Relaxed structures from a DFT study of C2H5 adsorbed on Al-terminated Al3Ta(110) precovered with 4.3 C2H5 per nm²

They can include metastable forms and reference structures, such as a clean host or a free molecule. Learned potentials proposed many of the starting structures, and made any amorphous part.

A slab (Al66C14H35Ta18), relaxed in rev-vdW-DF2 with the first 48 atoms held:
133
Lattice="10.8783 0 0 -2.7196 12.8247 0 0 0 25" pbc="T T F"
Al 1.36 2.138 6
Al 4.079 2.138 6
Al 6.799 2.138 6
Al 9.518 2.138 6
Al -1.36 6.412 6
Al 1.36 6.412 6
Al 4.079 6.412 6
Al 6.799 6.412 6
Al -1.36 10.687 6
Al 1.36 10.687 6
Al 4.079 10.687 6
Al 6.799 10.687 6
Al 0 0 7.36
Ta 2.72 0 7.36
Al 5.439 0 7.36
Ta 8.159 0 7.36
Ta 0 4.275 7.36
Al 2.72 4.275 7.36
Ta 5.439 4.275 7.36
Al 8.159 4.275 7.36
Al 0 8.55 7.36
Ta 2.72 8.55 7.36
Al 5.439 8.55 7.36
Ta 8.159 8.55 7.36
Al 1.36 2.138 8.72
Al 4.079 2.138 8.72
Al 6.799 2.138 8.72
Al 9.518 2.138 8.72
Al -1.36 6.412 8.72
Al 1.36 6.412 8.72
Al 4.079 6.412 8.72
Al 6.799 6.412 8.72
Al -1.36 10.687 8.72
Al 1.36 10.687 8.72
Al 4.079 10.687 8.72
Al 6.799 10.687 8.72
Ta 0 0 10.079
Al 2.72 0 10.079
Ta 5.439 0 10.079
Al 8.159 0 10.079
Al 0 4.275 10.079
Ta 2.72 4.275 10.079
Al 5.439 4.275 10.079
Ta 8.159 4.275 10.079
Ta 0 8.55 10.079
Al 2.72 8.55 10.079
Ta 5.439 8.55 10.079
Al 8.159 8.55 10.079
Al 4.061 2.135 11.338
Al -1.349 6.409 11.368
Al 4.083 6.412 11.362
Al -1.349 10.697 11.364
Al 4.099 10.687 11.363
Al 1.351 2.149 11.478
Al 6.768 2.122 11.472
Al 9.495 2.138 11.464
Al 1.36 6.419 11.491
Al 6.809 6.403 11.495
Al 1.369 10.685 11.483
Al 6.817 10.697 11.499
Ta 2.715 0.007 12.732
Ta -0.04 4.283 12.729
Ta 5.385 4.262 12.743
Ta 2.784 8.552 12.743
Ta 8.226 8.555 12.74
Ta 5.414 12.814 12.728
Al 2.701 12.778 12.94
Al 2.661 4.316 12.971
Al 0.078 8.537 13.03
Al 5.517 8.551 13.008
Al 10.86 0.066 13.052
Al 8.105 4.213 13.063
Al 4.037 2.129 13.918
Al -1.351 6.387 13.946
Al 4.091 6.413 13.948
Al -1.32 10.697 13.949
Al 4.131 10.695 13.951
Al 6.723 2.071 14.276
Al 9.475 2.11 14.29
Al 1.348 2.249 14.301
Al 1.403 10.657 14.337
Al 6.839 10.684 14.344
Al 1.371 6.409 14.354
Al 6.815 6.452 14.352
H 5.03 1.097 16.027
C 5.991 1.64 16.142
C 1.945 2.415 16.244
C 9.44 2.221 16.321
H 2.893 2.988 16.266
C 1.586 10.777 16.349
H 2.767 0.399 16.434
C 1.329 6.466 16.373
C 6.708 6.595 16.367
C 6.94 10.758 16.361
H -0.526 4.202 16.487
H 8.594 4.225 16.517
H 6.67 0.88 16.572
H 5.205 3.629 16.621
H 4.887 7.797 16.58
H -0.05 8.149 16.639
H 3.757 10.726 16.644
H 1.506 11.842 16.62
H 10.308 1.649 16.684
H 8.557 1.681 16.692
H 1.446 5.429 16.737
H 4.607 6.042 16.688
H -0.851 6.567 16.668
H 2.221 7.015 16.717
H 7.396 7.409 16.654
H 2.993 9.124 16.663
H 8.591 9.359 16.711
H 6.147 10.087 16.74
H -1.785 11.061 16.663
H 6.643 11.782 16.653
H 1.217 3.066 16.756
H 7.128 5.667 16.791
H 0.689 10.289 16.772
C 9.472 3.651 16.853
C 5.317 6.85 16.95
C 2.112 1.091 16.988
C 0.069 7.105 16.968
C 2.851 10.174 16.962
C 8.284 10.381 16.989
H 1.15 0.569 17.112
C 5.799 2.825 17.091
H 6.761 3.27 17.383
H 2.543 1.225 17.995
H 5.277 2.53 18.018
H 9.488 3.692 17.957
H 5.326 6.91 18.052
H 0.08 7.107 18.072
H 2.842 10.209 18.066
H 8.265 10.429 18.092

A slab (Al66C14H35Ta18), relaxed in rev-vdW-DF2 with the first 48 atoms held:
133
Lattice="10.8783 0 0 -2.7196 12.8247 0 0 0 25" pbc="T T F"
Al 1.36 2.138 6
Al 4.079 2.138 6
Al 6.799 2.138 6
Al 9.518 2.138 6
Al -1.36 6.412 6
Al 1.36 6.412 6
Al 4.079 6.412 6
Al 6.799 6.412 6
Al -1.36 10.687 6
Al 1.36 10.687 6
Al 4.079 10.687 6
Al 6.799 10.687 6
Al 0 0 7.36
Ta 2.72 0 7.36
Al 5.439 0 7.36
Ta 8.159 0 7.36
Ta 0 4.275 7.36
Al 2.72 4.275 7.36
Ta 5.439 4.275 7.36
Al 8.159 4.275 7.36
Al 0 8.55 7.36
Ta 2.72 8.55 7.36
Al 5.439 8.55 7.36
Ta 8.159 8.55 7.36
Al 1.36 2.138 8.72
Al 4.079 2.138 8.72
Al 6.799 2.138 8.72
Al 9.518 2.138 8.72
Al -1.36 6.412 8.72
Al 1.36 6.412 8.72
Al 4.079 6.412 8.72
Al 6.799 6.412 8.72
Al -1.36 10.687 8.72
Al 1.36 10.687 8.72
Al 4.079 10.687 8.72
Al 6.799 10.687 8.72
Ta 0 0 10.079
Al 2.72 0 10.079
Ta 5.439 0 10.079
Al 8.159 0 10.079
Al 0 4.275 10.079
Ta 2.72 4.275 10.079
Al 5.439 4.275 10.079
Ta 8.159 4.275 10.079
Ta 0 8.55 10.079
Al 2.72 8.55 10.079
Ta 5.439 8.55 10.079
Al 8.159 8.55 10.079
Al 4.059 2.134 11.337
Al -1.351 6.41 11.369
Al 4.081 6.415 11.361
Al -1.349 10.695 11.362
Al 4.1 10.686 11.369
Al 1.349 2.147 11.479
Al 6.77 2.126 11.468
Al 9.496 2.136 11.465
Al 1.359 6.417 11.489
Al 6.809 6.406 11.491
Al 1.371 10.682 11.488
Al 6.816 10.698 11.5
Ta 2.717 0.002 12.744
Ta -0.042 4.283 12.73
Ta 5.383 4.273 12.725
Ta 2.783 8.547 12.74
Ta 8.223 8.555 12.742
Ta 5.412 12.817 12.727
Al 10.86 0.064 13.042
Al 2.661 4.323 12.964
Al 0.073 8.528 13.009
Al 5.516 8.553 13.01
Al 2.703 12.785 12.982
Al 8.104 4.212 13.058
Al 4.04 2.144 13.911
Al 4.084 6.417 13.949
Al -1.33 10.694 13.947
Al 9.518 6.388 13.95
Al 4.123 10.697 13.956
Al 6.72 2.106 14.266
Al 9.476 2.093 14.291
Al 1.35 2.269 14.305
Al 6.805 6.435 14.346
Al 1.399 10.617 14.345
Al 6.829 10.687 14.347
Al 1.364 6.411 14.361
C 6.112 1.941 16.212
C 1.98 2.442 16.239
H 2.72 12.7 16.248
C 9.504 2.057 16.322
H 5.107 2.387 16.34
H 2.855 3.123 16.257
H 3.098 0.569 16.41
C 1.257 6.359 16.379
C 6.662 6.519 16.361
C 1.36 10.415 16.358
C 6.923 10.752 16.364
H 2.971 8.936 16.495
H 0.519 9.724 16.545
H 10.414 1.52 16.635
H -0.614 4.081 16.625
H -0.933 6.278 16.577
H 4.487 6.499 16.646
H 6.782 7.586 16.623
H 7.131 0.071 16.721
H 8.665 1.427 16.65
H 8.507 3.967 16.708
H 5.233 4.891 16.716
H 1.455 5.31 16.661
H 8.499 9.269 16.714
H 6.088 10.127 16.735
H -1.794 10.944 16.683
H 6.682 11.789 16.658
C 6.133 0.534 16.794
H 6.783 2.624 16.764
H 1.191 2.989 16.78
H 7.548 6.006 16.777
H 2.089 6.951 16.795
H -0.253 7.898 16.792
H 1.067 11.368 16.826
C 2.315 1.128 16.946
H 3.472 10.578 16.928
H 1.439 0.46 17
C 9.44 3.439 16.968
C 5.387 5.949 16.985
C -0.066 6.831 16.988
C 2.637 9.86 16.995
C 8.24 10.302 16.999
H 5.832 0.512 17.856
H 2.669 1.288 17.979
H 9.492 3.391 18.071
H 5.389 6.017 18.087
H -0.104 6.686 18.082
H 2.5 9.628 18.065
H 8.216 10.344 18.102

A slab (Al66C14H35Ta18), relaxed in rev-vdW-DF2 with the first 48 atoms held:
133
Lattice="10.8783 0 0 -2.7196 12.8247 0 0 0 25" pbc="T T F"
Al 1.36 2.138 6
Al 4.079 2.138 6
Al 6.799 2.138 6
Al 9.518 2.138 6
Al -1.36 6.412 6
Al 1.36 6.412 6
Al 4.079 6.412 6
Al 6.799 6.412 6
Al -1.36 10.687 6
Al 1.36 10.687 6
Al 4.079 10.687 6
Al 6.799 10.687 6
Al 0 0 7.36
Ta 2.72 0 7.36
Al 5.439 0 7.36
Ta 8.159 0 7.36
Ta 0 4.275 7.36
Al 2.72 4.275 7.36
Ta 5.439 4.275 7.36
Al 8.159 4.275 7.36
Al 0 8.55 7.36
Ta 2.72 8.55 7.36
Al 5.439 8.55 7.36
Ta 8.159 8.55 7.36
Al 1.36 2.138 8.72
Al 4.079 2.138 8.72
Al 6.799 2.138 8.72
Al 9.518 2.138 8.72
Al -1.36 6.412 8.72
Al 1.36 6.412 8.72
Al 4.079 6.412 8.72
Al 6.799 6.412 8.72
Al -1.36 10.687 8.72
Al 1.36 10.687 8.72
Al 4.079 10.687 8.72
Al 6.799 10.687 8.72
Ta 0 0 10.079
Al 2.72 0 10.079
Ta 5.439 0 10.079
Al 8.159 0 10.079
Al 0 4.275 10.079
Ta 2.72 4.275 10.079
Al 5.439 4.275 10.079
Ta 8.159 4.275 10.079
Ta 0 8.55 10.079
Al 2.72 8.55 10.079
Ta 5.439 8.55 10.079
Al 8.159 8.55 10.079
Al 1.351 2.133 11.361
Al 6.795 2.142 11.367
Al -1.357 6.409 11.37
Al 4.094 6.41 11.355
Al 1.372 10.697 11.398
Al 4.078 10.694 11.389
Al 9.512 2.123 11.501
Al 4.062 2.156 11.483
Al 1.362 6.408 11.479
Al 6.813 6.411 11.496
Al -1.354 10.688 11.478
Al 6.792 10.678 11.477
Ta 2.709 0.013 12.738
Ta 0.002 4.263 12.747
Ta 5.446 4.278 12.746
Ta 2.756 8.517 12.719
Ta 8.199 8.54 12.737
Ta 5.389 12.811 12.747
Al 5.4 0.082 12.931
Al 2.72 4.266 12.977
Al 8.165 4.283 13.017
Al 5.479 8.549 12.99
Al 0.049 8.572 13.033
Al 8.122 12.734 13.068
Al 1.343 2.114 13.948
Al 4.111 6.394 13.949
Al 6.802 2.139 13.966
Al -1.341 6.422 13.959
Al 4.03 10.731 14.033
Al 1.421 10.732 14.064
Al 9.497 2.117 14.334
Al 4.062 2.151 14.34
Al 1.379 6.393 14.311
Al 6.833 6.448 14.34
Al 6.773 10.598 14.34
Al -1.311 10.675 14.293
C 2.657 10.801 15.844
H 3.584 10.242 16.114
H 1.908 10.058 16.197
H 6.024 0.007 16.253
C 3.943 2.556 16.324
C 1.493 6.298 16.33
H 5.572 9.524 16.343
C 6.418 10.237 16.308
C -1.067 10.696 16.316
C 9.563 2.206 16.353
H 3.291 3.451 16.366
C 6.778 6.421 16.363
H 5.843 3.627 16.53
H 0.072 8.837 16.549
H 1.58 12.565 16.522
H 9.21 3.219 16.622
H 2.343 5.629 16.562
H -0.238 11.385 16.551
C 2.571 12.103 16.63
H 0.421 0.92 16.744
H 8.808 1.502 16.739
H 0.814 2.648 16.653
H -0.049 4.795 16.692
H 7.294 5.493 16.673
H 4.744 5.672 16.697
H 1.793 7.296 16.698
H 7.411 7.256 16.71
H -1.667 8.636 16.739
H 7.274 9.661 16.693
H -1.966 11.171 16.744
H 3.383 1.754 16.835
H 4.878 7.442 16.76
H 5.35 12.095 16.773
H -0.631 6.457 16.863
C -0.833 9.325 16.948
C 0.047 1.928 16.993
C 0.235 5.798 17.044
C 5.396 6.503 17.017
H 5.903 1.958 17.116
C 5.26 2.85 17.05
C 6.133 11.447 17.198
H 7.026 12.08 17.313
H 2.765 11.955 17.705
H -0.718 9.378 18.045
H 0.02 2 18.095
H 5.097 3.203 18.084
H 0.369 5.74 18.139
H 5.446 6.458 18.12
H 5.809 11.156 18.212

A slab (Al66C14H35Ta18), relaxed in rev-vdW-DF2 with the first 48 atoms held:
133
Lattice="10.8783 0 0 -2.7196 12.8247 0 0 0 25" pbc="T T F"
Al 1.36 2.138 6
Al 4.079 2.138 6
Al 6.799 2.138 6
Al 9.518 2.138 6
Al -1.36 6.412 6
Al 1.36 6.412 6
Al 4.079 6.412 6
Al 6.799 6.412 6
Al -1.36 10.687 6
Al 1.36 10.687 6
Al 4.079 10.687 6
Al 6.799 10.687 6
Al 0 0 7.36
Ta 2.72 0 7.36
Al 5.439 0 7.36
Ta 8.159 0 7.36
Ta 0 4.275 7.36
Al 2.72 4.275 7.36
Ta 5.439 4.275 7.36
Al 8.159 4.275 7.36
Al 0 8.55 7.36
Ta 2.72 8.55 7.36
Al 5.439 8.55 7.36
Ta 8.159 8.55 7.36
Al 1.36 2.138 8.72
Al 4.079 2.138 8.72
Al 6.799 2.138 8.72
Al 9.518 2.138 8.72
Al -1.36 6.412 8.72
Al 1.36 6.412 8.72
Al 4.079 6.412 8.72
Al 6.799 6.412 8.72
Al -1.36 10.687 8.72
Al 1.36 10.687 8.72
Al 4.079 10.687 8.72
Al 6.799 10.687 8.72
Ta 0 0 10.079
Al 2.72 0 10.079
Ta 5.439 0 10.079
Al 8.159 0 10.079
Al 0 4.275 10.079
Ta 2.72 4.275 10.079
Al 5.439 4.275 10.079
Ta 8.159 4.275 10.079
Ta 0 8.55 10.079
Al 2.72 8.55 10.079
Ta 5.439 8.55 10.079
Al 8.159 8.55 10.079
Al 1.354 2.131 11.373
Al 9.526 2.125 11.413
Al 4.077 6.415 11.362
Al 9.507 6.413 11.359
Al 1.366 10.692 11.366
Al 6.8 10.681 11.364
Al 4.07 2.145 11.484
Al 6.803 2.143 11.478
Al 1.356 6.412 11.477
Al 6.788 6.414 11.493
Al -1.346 10.674 11.486
Al 4.083 10.692 11.505
Ta 2.723 0.006 12.748
Ta -0.027 4.298 12.713
Ta 5.404 4.298 12.732
Ta 2.715 8.547 12.744
Ta 8.154 8.551 12.748
Ta 5.477 12.821 12.748
Al -2.69 12.745 12.933
Al 2.678 4.275 12.989
Al 8.127 4.259 13.002
Al 5.435 8.543 12.99
Al 0.001 8.557 13
Al 5.471 0.097 13.115
Al 1.295 2.107 14.015
Al 4.07 6.41 13.953
Al 9.498 6.425 13.951
Al 1.378 10.713 13.951
Al 6.796 10.69 13.966
Al 9.551 2.079 14.078
Al 4.037 2.196 14.298
Al 6.82 2.217 14.343
Al 1.342 6.418 14.311
Al 6.777 6.369 14.331
Al -1.337 10.661 14.338
Al 4.093 10.687 14.338
C -0.118 2.031 15.848
H 0.908 2.427 16.055
H 10.17 2.886 16.24
H -2.471 12.748 16.228
C 3.629 2.404 16.286
C 7.136 2.467 16.336
C 1.395 6.326 16.335
C -1.254 10.332 16.337
C 4.187 10.288 16.324
H 2.857 3.192 16.387
C 6.822 6.366 16.355
H 4.692 9.305 16.389
H -0.525 9.504 16.436
H 2.314 0.661 16.501
H 8.157 2.859 16.486
H 7.843 9.075 16.523
H 9.49 0.45 16.633
H 0.858 5.405 16.629
H 2.164 9.497 16.608
C 10.545 0.754 16.654
H 6.477 3.287 16.667
H 8.641 5.199 16.721
H 3.4 5.509 16.688
H 6.13 5.572 16.685
H 8.91 6.957 16.693
H 0.775 7.168 16.697
H 3.331 7.286 16.707
H 6.374 7.322 16.686
H 7.441 0.338 16.756
H 4.522 2.829 16.771
H 4.864 11.012 16.808
H -0.791 11.199 16.838
H 3.975 0.347 16.948
C 3.19 1.117 16.987
C 8.197 6.17 17
C 2.779 6.372 16.987
C 8.309 9.94 17.019
H 7.571 10.759 16.994
H 2.329 11.213 17.029
C 2.845 10.239 17.059
C 6.93 1.212 17.188
H 5.867 0.946 17.256
H -0.03 0.868 17.708
H 2.939 1.278 18.05
H 8.154 6.199 18.103
H 2.727 6.356 18.09
H 8.452 9.671 18.081
H 2.958 9.968 18.123
H 7.303 1.338 18.219

A slab (Al66C14H35Ta18), relaxed in rev-vdW-DF2 with the first 48 atoms held:
133
Lattice="10.8783 0 0 -2.7196 12.8247 0 0 0 25" pbc="T T F"
Al 1.36 2.138 6
Al 4.079 2.138 6
Al 6.799 2.138 6
Al 9.518 2.138 6
Al -1.36 6.412 6
Al 1.36 6.412 6
Al 4.079 6.412 6
Al 6.799 6.412 6
Al -1.36 10.687 6
Al 1.36 10.687 6
Al 4.079 10.687 6
Al 6.799 10.687 6
Al 0 0 7.36
Ta 2.72 0 7.36
Al 5.439 0 7.36
Ta 8.159 0 7.36
Ta 0 4.275 7.36
Al 2.72 4.275 7.36
Ta 5.439 4.275 7.36
Al 8.159 4.275 7.36
Al 0 8.55 7.36
Ta 2.72 8.55 7.36
Al 5.439 8.55 7.36
Ta 8.159 8.55 7.36
Al 1.36 2.138 8.72
Al 4.079 2.138 8.72
Al 6.799 2.138 8.72
Al 9.518 2.138 8.72
Al -1.36 6.412 8.72
Al 1.36 6.412 8.72
Al 4.079 6.412 8.72
Al 6.799 6.412 8.72
Al -1.36 10.687 8.72
Al 1.36 10.687 8.72
Al 4.079 10.687 8.72
Al 6.799 10.687 8.72
Ta 0 0 10.079
Al 2.72 0 10.079
Ta 5.439 0 10.079
Al 8.159 0 10.079
Al 0 4.275 10.079
Ta 2.72 4.275 10.079
Al 5.439 4.275 10.079
Ta 8.159 4.275 10.079
Ta 0 8.55 10.079
Al 2.72 8.55 10.079
Ta 5.439 8.55 10.079
Al 8.159 8.55 10.079
Al 9.501 2.135 11.338
Al -1.357 6.41 11.362
Al 4.088 6.408 11.37
Al -1.338 10.685 11.364
Al 4.091 10.695 11.364
Al 1.329 2.122 11.473
Al 4.056 2.139 11.463
Al 6.79 2.149 11.478
Al 1.369 6.405 11.497
Al 6.799 6.419 11.491
Al 1.379 10.7 11.499
Al 6.808 10.682 11.483
Ta 8.154 0.007 12.732
Ta -0.053 4.263 12.746
Ta 5.4 4.284 12.729
Ta 8.226 8.549 12.742
Ta 2.786 8.558 12.742
Ta -0.026 12.817 12.724
Al 8.138 12.78 12.947
Al 5.42 0.074 13.047
Al 8.101 4.322 12.967
Al 5.517 8.542 13.024
Al 0.081 8.564 13.014
Al 2.668 4.216 13.062
Al 9.474 2.133 13.916
Al -1.333 6.42 13.949
Al 4.102 6.392 13.948
Al 4.106 10.704 13.947
Al -1.321 10.702 13.951
Al 1.28 2.071 14.281
Al 4.036 2.111 14.289
Al 6.787 2.255 14.303
Al 6.838 10.646 14.338
Al 1.398 10.699 14.347
Al 6.814 6.413 14.356
Al 1.385 6.454 14.353
H 10.507 0.994 15.993
C 0.559 1.579 16.139
C 3.977 2.216 16.321
C 7.372 2.396 16.25
H 8.302 2.997 16.293
H 8.297 0.418 16.42
C 6.951 6.385 16.37
C 1.367 6.593 16.369
C 6.827 10.578 16.36
C 1.368 10.885 16.361
H 3.001 4.165 16.497
H 4.762 4.248 16.511
H 1.27 0.841 16.554
H 0.501 7.237 16.613
H 8.711 7.668 16.642
H 2.89 8.149 16.58
H 5.145 9.198 16.644
H -0.789 11.199 16.632
H 1.649 11.935 16.566
H 3.125 1.619 16.678
H 4.875 1.702 16.698
H -0.313 3.518 16.677
H 6.602 5.393 16.702
H 9.074 5.926 16.676
H 6.206 7.112 16.744
H 7.6 9.845 16.652
H 4.685 10.913 16.715
H 7.166 11.557 16.742
H 6.62 3.01 16.772
H 1.126 5.599 16.784
H 3.508 6.51 16.848
H 2.164 10.256 16.793
C 3.906 3.646 16.852
H -0.273 9.513 16.86
H 6.639 0.48 17.021
C 7.577 1.056 16.959
C 8.326 6.687 16.972
C 2.634 7.167 17.008
C 5.481 10.193 16.982
C 0.026 10.562 17.026
C 0.303 2.719 17.126
H 1.241 3.186 17.457
H 7.952 1.182 17.99
H -0.225 2.367 18.029
H 3.894 3.684 17.956
H 8.314 6.696 18.076
H 2.531 7.297 18.099
H 5.519 10.165 18.085
H 0.046 10.725 18.117

A slab (Al66C12H30Ta18), relaxed in rev-vdW-DF2 with the first 48 atoms held:
126
Lattice="10.8783 0 0 -2.7196 12.8247 0 0 0 25" pbc="T T F"
Al 1.36 2.138 6
Al 4.079 2.138 6
Al 6.799 2.138 6
Al 9.518 2.138 6
Al -1.36 6.412 6
Al 1.36 6.412 6
Al 4.079 6.412 6
Al 6.799 6.412 6
Al -1.36 10.687 6
Al 1.36 10.687 6
Al 4.079 10.687 6
Al 6.799 10.687 6
Al 0 0 7.36
Ta 2.72 0 7.36
Al 5.439 0 7.36
Ta 8.159 0 7.36
Ta 0 4.275 7.36
Al 2.72 4.275 7.36
Ta 5.439 4.275 7.36
Al 8.159 4.275 7.36
Al 0 8.55 7.36
Ta 2.72 8.55 7.36
Al 5.439 8.55 7.36
Ta 8.159 8.55 7.36
Al 1.36 2.138 8.72
Al 4.079 2.138 8.72
Al 6.799 2.138 8.72
Al 9.518 2.138 8.72
Al -1.36 6.412 8.72
Al 1.36 6.412 8.72
Al 4.079 6.412 8.72
Al 6.799 6.412 8.72
Al -1.36 10.687 8.72
Al 1.36 10.687 8.72
Al 4.079 10.687 8.72
Al 6.799 10.687 8.72
Ta 0 0 10.079
Al 2.72 0 10.079
Ta 5.439 0 10.079
Al 8.159 0 10.079
Al 0 4.275 10.079
Ta 2.72 4.275 10.079
Al 5.439 4.275 10.079
Ta 8.159 4.275 10.079
Ta 0 8.55 10.079
Al 2.72 8.55 10.079
Ta 5.439 8.55 10.079
Al 8.159 8.55 10.079
Al 1.34 2.136 11.38
Al 9.502 2.133 11.381
Al -1.355 6.409 11.364
Al 4.092 6.41 11.373
Al -1.351 10.684 11.367
Al 4.091 10.693 11.367
Al 4.053 2.147 11.474
Al 6.787 2.147 11.478
Al 1.368 6.414 11.489
Al 6.804 6.41 11.495
Al 1.376 10.702 11.497
Al 6.804 10.676 11.489
Ta 2.67 0.002 12.729
Ta 8.146 0 12.744
Ta 5.403 4.282 12.738
Ta 8.224 8.535 12.736
Ta 2.783 8.561 12.741
Ta -0.031 4.269 12.768
Al 2.693 4.273 13.014
Al 8.111 4.293 12.981
Al 5.514 8.548 13.016
Al 0.075 8.565 13.002
Al 8.119 12.749 13
Al 5.405 0.08 13.053
Al 1.302 2.106 13.985
Al 9.503 2.101 13.987
Al -1.346 6.427 13.957
Al 4.103 6.405 13.96
Al -1.345 10.679 13.954
Al 4.096 10.705 13.954
Al 4.011 2.127 14.308
Al 6.789 2.243 14.314
Al 6.807 6.412 14.36
Al 1.384 6.467 14.351
Al 6.829 10.64 14.359
Al 1.38 10.693 14.353
C 3.731 2.144 16.321
C 7.202 2.414 16.297
H 8.083 3.078 16.397
C 6.874 6.386 16.377
C 1.309 6.611 16.365
C 6.758 10.561 16.374
C 1.337 10.841 16.368
H 2.853 1.51 16.537
H 2.666 4.039 16.537
H 8.287 0.536 16.587
H 0.481 7.311 16.585
H 2.92 8.069 16.616
H -0.733 11.524 16.628
H 1.794 11.819 16.609
H 4.42 4.185 16.704
H 6.486 5.403 16.696
H 8.98 5.876 16.72
H 6.142 7.135 16.732
H 8.656 7.624 16.696
H 5.058 9.211 16.669
H 7.512 9.819 16.69
H 4.613 10.931 16.673
H 4.591 1.617 16.77
H 6.368 2.972 16.755
H 0.995 5.634 16.772
H -0.525 9.765 16.811
H 2.006 10.072 16.787
H 7.109 11.54 16.752
C 3.561 3.533 16.933
H 3.428 6.394 16.892
H 6.566 0.428 16.969
C 7.444 1.093 17.027
C 8.243 6.649 17.009
C 2.595 7.104 17.035
C 5.396 10.213 16.981
C -0.051 10.742 17.01
H 3.458 3.5 18.032
H 7.668 1.243 18.098
H 8.209 6.649 18.112
H 2.474 7.239 18.124
H 5.408 10.223 18.085
H -0.016 10.863 18.107
